{"compound": "isolated Pb atom on substrate-free 1H-WSe2 single layer with a same-side Se vacancy pair on nearest-neighbour sites of the upper face", "system": "at the energy maximum along the penetration reaction coordinate", "method": "r2SCAN+rVV10", "distortion energy of the sheet [eV]": 6.47}